Simulation summary

Compound	Symmetry	Functional	Volume [Å³ per atom]
CuIrTi₄	P4/mmm	SevenNet-l3i5 (machine-learned potential)	15.7
SnPd₄Ni₂Sr₂	C2	DFT (PBEsol)	18.5
AuTaHf₂	P4/mmm	DFT (PBEsol)	19.1
ordered Ba₁.₅Ca₀.₅AuO₂Cl	Pm	DFT (PBEsol)	23.4
Sr₂ZnAsBi	Cmc2₁	WC	30.1
SnCa₂S₄	Pbam	PET-OMat-S (machine-learned potential)	23.3
Na3Sr3AsPSb	P-6	DFT (PBEsol)	27.3
ordered LaCoGe₀.₅Si₀.₅	P4mm	r2SCAN+rVV10	20.0
BiScBa₂O₆	R3̄	SOGGA	14.5
Mg₃S₂Se	Immm	r2SCAN meta-GGA	18.6
SnHgAgLiS₃Te	P1	r2SCAN meta-GGA	25.9
GaNi₄Fe₃	I4/mmm	DFT (PBEsol)	11.0
Os₂TaMg	P4/mmm	r2SCAN+SOC	15.5
SnAs	I4mm	r2SCAN meta-GGA	25.0
AlY₃N	Pm3̄m	MACE-MPA-0 (machine-learned potential)	21.9
NiHfGe	P6₃mc	r2SCAN meta-GGA	15.4
GaMg₃	Fmmm	MACE-MPA-0 (machine-learned potential)	21.0
Zn₅FeSc₆	Immm	r2SCAN meta-GGA	17.8
Rh₃RuZr₄	Amm2	r2SCAN+rVV10	17.7
ordered Mg₀.₅Cd₀.₅S₀.₅Se₀.₅	Cm	DFT (PBEsol)	25.4
In2Al3Ga3Te4S4	Cm	rVV10	28.0
PtSiS₃	C2/m	rev-vdW-DF2	20.8
TaV5Nb	P-1	HSE06 hybrid DFT	14.6
PtNbS₂Se₂	Pm	r2SCAN+D3(BJ)	20.6